{"compound": "1T-NbSe2", "space_group": "P-3m1", "system": "[11-20]–[0001] shear strain: +3.6%", "method": "rVV10", "⟨d_NN⟩ [Å]": 2.637, "smallest first-neighbour distance of selenium [Å]": 2.637, "longest Se bond length in the first coordination shell [Å]": 2.643}
{"compound": "tetragonal HgBa4", "space_group": "I4/m", "system": "lattice parameters set to Ba4Zn values", "method": "r2SCAN", "⟨d_NN⟩ [Å]": 3.533, "average of the 8 shortest interatomic distances from the Hg site [Å]": 3.533}
{"compound": "orthorhombic GaH3", "space_group": "Immm", "method": "r²SCAN+D3(BJ)", "remark": "doubtful", "⟨d_NN⟩ [Å]": 1.742, "unit-cell edge length b [Å]": 3.420, "average of the 6 shortest interatomic distances from the Ga site [Å]": 1.752}
{"compound": "TiNbSnC", "space_group": "P63mc", "system": "on the lattice of TiNbGaC", "method": "r2SCAN", "⟨d_NN⟩ [Å]": 2.289, "average of the 12 shortest interatomic distances from the Sn site [Å]": 2.968}
{"compound": "tetragonal PdNiLaAs2", "space_group": "I-4m2", "system": "+1.5% biaxial strain in (110), no Poisson relaxation", "method": "PBEsol", "⟨d_NN⟩ [Å]": 2.621, "smallest first-neighbour distance of palladium [Å]": 2.465, "longest Pd bond length in the first coordination shell [Å]": 2.465}
{"compound": "rhombohedral YRbS2", "space_group": "R-3m", "system": "lattice parameters set to CsYS2 values", "method": "r2SCAN", "⟨d_NN⟩ [Å]": 2.964, "average of the 6 shortest interatomic distances from the Rb site [Å]": 3.456}
{"compound": "SrO2", "space_group": "Cmcm", "system": "-3% uniaxial strain along [100], other dimensions held", "method": "r2SCAN", "⟨d_NN⟩ [Å]": 1.817, "smallest first-neighbour distance of oxygen [Å]": 1.493, "longest O bond length in the first coordination shell [Å]": 1.493}
{"compound": "GaAlN2", "space_group": "Pmmn", "system": "+1.5% shear strain between [010] and [001]", "method": "r2SCAN", "⟨d_NN⟩ [Å]": 2.036, "smallest first-neighbour distance of gallium [Å]": 2.063, "longest Ga bond length in the first coordination shell [Å]": 2.118}